HfTi3O8 [Immm], +2.25% biaxial strain in the (001) plane, other dimensions held; HSE; calculated smallest direct gap: 3.588 eV
tantalum(IV) sulfide [No. 194], on the lattice of TaSe2; PBE+D3(BJ); mean distance to the nearest neighbour: 2.503 Å; mean distance from the S site to its 3 nearest neighbours: 2.503 Å
Co₃Ti₃Ge₂Si [No. 189], -4.5% biaxial strain in the (0001) plane; GGA-PBEsol; volume: 12.4 Å³/atom
Al₃YLa₂O₉ [No. 164], +1.6% uniaxial strain along [11-20], other dimensions held; PBE0@PBE; calculated smallest direct gap: 5.883 eV